{"compound": "bare (0001) face of cobalt", "system": "bis(cyclopentadienyl)cobalt adsorbed on a full inhibitor layer of (dimethylamino)trimethylsilane (bound by SiMe3(NMe2) → SiC5H14N* + ½ H2; 2.0 per nm²), 1.47 nm² surface unit cell", "method": "transition-state theory on optB88-vdW//r2SCAN+rVV10", "remark": "not checked against measurements; its electronic state is in doubt; with estimated vibrations", "Arrhenius parameter E_a of molecular desorption at 250 °C [eV]": 0.77, "log10 k_des (k_des in s⁻¹) for desorption of the intact molecule at 150 °C": 7.3, "log10 k_des (k_des in s⁻¹) for desorption of the intact molecule at 250 °C": 9.0, "log10 k_des (k_des in s⁻¹) for desorption of the intact molecule at 350 °C": 10.2}
{"compound": "fcc Cu Σ19(331)[1-10] STGB containing a solute Cl atom", "system": "one solute per 1.11 nm² of boundary area", "method": "DFT (r2SCAN)", "remark": "not checked against measurements", "E(solute at its most stable site on either fracture surface) − E(solute on a substitutional site in bulk Cu) [eV]": -4.10}
{"compound": "Mo impurity at the (11-22) symmetric tilt boundary with [1-100] tilt axis in hexagonal close-packed Ru", "system": "one solute per 0.95 nm² of boundary area", "method": "DFT (PBEsol)", "remark": "the same calculation in r2SCAN missed its lab check", "lowest segregation energy, referenced to a substitutional site in bulk Ru (negative values favour segregation) [eV]": -0.17}
{"compound": "adsorbate-free Mo (110) facet", "system": "surface Mo atom (bonded to 10 Mo, and to C and Hf of the adsorbate; level with the adsorbate-free surface's top heavy atom; one of 2 alike) beside intact adsorbed HfCp2Me2, coverage 0.89 × 10¹⁴ cm⁻²", "method": "PBEsol ΔSCF on r2SCAN+rVV10 geometries", "remark": "its lab check passed, but had no case like this; partly dissociated, with a bond stretched by over 18%; at best metastable, as a reacted form is lower", "Mo 3d5/2 core-level binding energy relative to E_F (calibrated against one experimental peak) [eV]": 227.60, "Mo 3d5/2 core-level shift with respect to the substrate line [eV]": -0.30}
{"compound": "W2N", "space_group": "I41/amd", "system": "randomly placed O atoms on N sites, 6.2 per 100 lattice sites, or 19% of the N sites", "method": "DFT (PBEsol)", "density [g/cm^3]": 17.7, "ΔV/V_0 vs. the defect-free crystal with equal site count (uncertainty ≥ 0.5 percentage points) [%]": 0.6}
{"compound": "adsorbate-free Ta (110) facet", "system": "O atom (in C2H3O; bonded to C, and to 3 Ta of the surface) of reacted acetic acid (split into C2H3O (on Ta) and OH (on Ta)), coverage 0.81 × 10¹⁴ cm⁻²", "method": "RPBE ΔSCF on r2SCAN+rVV10 geometries", "remark": "other products may be lower", "O 1s core-level binding energy relative to E_F (calibrated against one experimental peak) [eV]": 532.07}
{"compound": "amorphous In-Ga-Zn oxide (In:Ga:Zn = 10:1:1)", "system": "Ga atom (bonded to 4 O; 3.53 Å from the defect) at an O vacancy holding one H (charge +1; as H on metal; the missing O was bonded to 2 In, 1 Ga and 1 Zn; nearest metals In at 2.1 Å, Zn at 2.2 Å, In at 2.2 Å, Ga at 2.4 Å and In at 3.6 Å)", "method": "HSE06 on r2SCAN geometries", "remark": "such values missed their lab check; a learned potential made the glass", "⁷¹Ga quadrupolar coupling constant C_Q [MHz]": -16.4}
{"compound": "fully Cl-covered Si(111) (one terminal Cl per top Si)", "system": "reacted AlMe3 (split into C2H6AlCl (with Cl from the slab, with no bond to the surface) and CH3 (on Si)), coverage 0.87 × 10¹⁴ cm⁻²", "method": "r2SCAN on r2SCAN+rVV10 geometries", "remark": "other products may be lower", "E_vac(with adsorbate) − E_vac(without adsorbate) [eV]": -0.04}
{"compound": "amorphous-phase Si4O5N2", "system": "one HCl molecule, passing through a ring of 7 Si, 3 N and 4 O at one periodic cell's bottleneck, centred 2.23 Å from the nearest atom of the undisturbed structure, closest contact 1.62 Å between H of the gas and O of the glass", "method": "r2SCAN+rVV10", "remark": "a learned potential made the glass; for the intact gas, which may also react with the glass; the top is approximate, as no saddle converged", "length of the activated jump [Å]": 6.9, "greatest start-to-end displacement of an atom of the glass matrix in the activated hop [Å]": 0.3, "ΔE‡ for that one hop from the shallower to the deeper site (coarser settings) [eV]": 1.00, "E_m of that single hop from its lower-energy site (coarser settings) [eV]": 1.37}
{"compound": "amorphous SiO2 surface with an OH density of 4.1 nm⁻²", "system": "reaction O-[C4H12NSi]* + MoF6 → O-MoF5* + [C4H12NSi]F at a full inhibitor layer of bis(dimethylamino)dimethylsilane (bound by SiMe2(NMe2)2 + H* → SiC4H12N* + C2H7N; 2.1 per nm²), less one molecule per cell,, surface cell area 1.45 nm², p = 10 Pa", "method": "transition-state theory on HSE06-D3(BJ)//r2SCAN+rVV10", "remark": "not checked against measurements; its electronic state is in doubt; one patch of a glass that a learned potential made; the reference layer relaxed to a lower form; the slab has a lower form; with estimated vibrations", "log10 of the rate constant from the adsorbed state in s⁻¹ at 400 °C": -4.0}
{"compound": "4H-silicon carbide", "system": "O dopant on a C site neighboring an interstitial F atom, 4H polytype, charge 0, spin 1/2, on the quasi-cubic site of C, about Cs symmetry, nucleus: Si with 4 C at 1.88 to 1.89 Å, 5.0 Å from the atom with the most spin, mean of 2 alike", "method": "hybrid DFT (HSE06)", "Voronoi atomic spin population ρ [electrons]": 0.007, "PAW-sphere s spin population of the atom [electrons]": 0.003, "integrated p spin density inside the atomic PAW sphere [electrons]": 0.002}
{"compound": "pristine TiN(100)", "system": "reaction Ru(EtCp)(dmpd) → Ru(EtCp)* + dmpd* (Ru(EtCp)(dmpd) = (2,4-dimethylpentadienyl)(ethylcyclopentadienyl)ruthenium) at a full inhibitor layer of butanethiol (bound by BuSH → C4H9S* + ½ H2; 5.6 per nm²), 1.78 nm² surface unit cell", "method": "rev-vdW-DF2//r2SCAN+rVV10", "remark": "not checked against measurements; a surface atom is drawn up, over an unknown barrier; its electronic state is in doubt; the inhibitors move aside, over an unknown barrier; the reference layer relaxed to a lower form; the top may be a constrained point on the way into the layer", "transition-state energy relative to the separated reactants [eV]": 8.18, "change in transition-state energy on inhibition, inhibited minus uninhibited, most favourable site on each surface [eV]": 7.81}
{"compound": "NHF⁻(g, loosely bound complex) → NF⁻(g) + H(g)", "method": "ωB97M-V//ωB97X-D3(BJ)", "remark": "not checked against measurements", "ΔE_diss(0 K) [eV]": 4.12}
{"compound": "HF2⁻-induced indium–nitrogen bond scission in [In(OH)3–NH2]⁻(aq) (a molecular model of InN under basic conditions)", "system": "1 M etchant, 3 more waters treated explicitly, bond from the metal to the incoming group forms first", "method": "r2SCAN-D4/SMD//B3LYP-D4", "remark": "this method missed its lab check; continuum solvation is poor at so high a charge; includes the metal's uptake of water; the metal may hold too few waters", "ΔG of the product complex vs. separated reactants (25 °C) [kJ mol⁻¹]": -70.9}
{"compound": "amorphous InGaZnO4 of low density (5.24 g/cm³)", "system": "O atom (bonded to 2 In and 1 Ga; 3.69 Å from the defect) at an O vacancy holding one H (charge -1; as H on metal; the missing O was bonded to 2 Ga and 1 Zn; nearest metals Ga at 1.4 Å, Ga at 1.4 Å, Zn at 1.9 Å, Ga at 3.8 Å and In at 3.8 Å)", "method": "DFT (r2SCAN)", "remark": "not checked against measurements; a learned potential made the glass; metals trap two of the electrons, and in HSE06 such forms are almost never as stable as charge +1; without the cell's charged background, about 0.2 eV higher per unit of positive charge; with the core hole its sign may differ", "O 1s binding energy shift without final-state effects, relative to the O average in the defect-free film [eV]": 0.24, "change in the atom's initial-state O 1s binding energy on introducing the defect [eV]": -0.07}
{"compound": "gaseous TaF2(OH)", "system": "name: difluoro(hydroxo)tantalum", "method": "ωB97X-D3(BJ)", "zero point energy (ZPE) [eV]": 0.441, "lowest normal-mode frequency (harmonic) [cm^-1]": 104, "highest vibrational frequency in the harmonic approximation [cm^-1]": 4016}